Simulation summary

[DFT-r2SCAN] orthorhombic ordered Hf0.5Zr0.5Zn2 [Immm, no. 71]: elastic stiffness C11 = 231 GPa, elastic stiffness C12 = 82.3 GPa, elastic stiffness C13 = 56.5 GPa, elastic stiffness C22 = 173 GPa, elastic stiffness C23 = 79.0 GPa, elastic stiffness C33 = 233 GPa
[DFT-r2SCAN] LiBa3Ir2O9 [P63/mmc]: magnetic moment per atom = 0.0 μB per atom
[r²SCAN+rVV10] orthorhombic ordered Hg0.5Zn0.5S [Pnma, no. 62]: m*_DOS,h = 1.1 m_0, effective valence band density of states (300 K) = 2.7e+19 cm^-3, energy separation between the two highest valence bands = 0.00 eV
[DFT-r2SCAN] tetragonal Er2FeGa8 [P4/mmm, no. 123]: orbital-resolved DOS at E_F for Er 5d (eV⁻¹ per Er atom) = 0.33, orbital-resolved DOS at E_F for Fe 3d (eV⁻¹ per Fe atom) = 0.89, orbital-resolved DOS at E_F for Ga 4s (eV⁻¹ per Ga atom) = 0.061, orbital-resolved DOS at E_F for Ga 4p (eV⁻¹ per Ga atom) = 0.17
[r²SCAN+rVV10] tetragonal SrLa2SbN [P4/mmm, no. 123]: La 5d electron count per atom (filled states) = 2.1, barycentre of the filled part of the La 5d band referenced to the Fermi energy = -2.32 eV, La 4f electron count per atom (filled states) = 0.2, barycentre of the filled part of the La 4f band referenced to the Fermi energy = -2.21 eV, Sb 5s electron count per atom (filled states) = 1.6, barycentre of the filled part of the Sb 5s band referenced to the Fermi energy = -9.75 eV
[DFT-HSE06] orthorhombic Fr3IF2 [Immm, no. 71]: calculated band gap E_g = 4.7 eV
[r²SCAN+rVV10 shifted to the HSE06 gap] C16H18N4O2 [P-1]: direct optical absorption onset E_onset at 1 μm⁻¹ = 4.81 eV, calculated absorption threshold measured from the band-gap energy = 0.16 eV, direct optical absorption onset E_onset at 10 μm⁻¹ = 5.09 eV, linear absorption coefficient (direct transitions, 589 nm) = 0.00 per μm, theoretical maximum power conversion efficiency of a 0.5 μm thick solar cell from direct absorption = 0.0 %
[r²SCAN+rVV10] rhombohedral C8H18F6O6P2S2 [R-3m, no. 166]: formation energy from the elements = -0.8 eV atom⁻¹
[DFT-r2SCAN] Y3RhIr2Zn2In [Amm2]: 400–700 nm absorption cross section per volume of a sphere in water in the small-particle limit = 15 μm²/μm³, 700–1350 nm absorption cross section per volume of a sphere in water in the small-particle limit = 4.6 μm²/μm³
[DFT-r2SCAN] ScPdAgAl [F-43m]: reflectivity (450 nm) = 34 %, reflectivity (550 nm) = 41 %, reflectivity (633 nm) = 62 %, reflectivity (650 nm) = 65 %
[DFT-r2SCAN] orthorhombic FeIr3 [Imm2, no. 44], 193Ir Mössbauer resonance: average Mössbauer isomer shift (IS) referenced to iridium metal = 0.32 mm/s
[DFT-r2SCAN] orthorhombic PdRhTe [Pnma, no. 62]: average Bader volume of Pd = 17.8 Å3, average Bader volume of Rh = 16.4 Å3, average Bader volume of Te = 20.5 Å3
[DFT-r2SCAN] BaCaAgZn [Amm2]: Ba 5p electron count per atom (filled states) = 6.0, barycentre of the filled part of the Ba 5p band referenced to the Fermi energy = -14.18 eV, Ag 4d electron count per atom (filled states) = 9.9, barycentre of the filled part of the Ag 4d band referenced to the Fermi energy = -5.03 eV, Zn 3d electron count per atom (filled states) = 10, barycentre of the filled part of the Zn 3d band referenced to the Fermi energy = -7.41 eV
[r²SCAN+U] monoclinic LiUBrF4 [C2/m, no. 12]: magnetic moment per atom = 0.0 μB per atom
[r²SCAN + spin-orbit coupling] monoclinic NaLiZn2Br6 [C2/c, no. 15]: spin splitting of the valence band = 0.00 meV, k-linear spin-splitting coefficient of the valence band = 0.00 eV Å, spin splitting of the conduction band = 0.00 meV, SOC-induced spin-splitting parameter α (conduction band) = 0.00 eV Å
[DFT-r2SCAN] monoclinic La2Mo2Ge2C [C2/m, no. 12]: DOS at E_F = 0.28 per eV per atom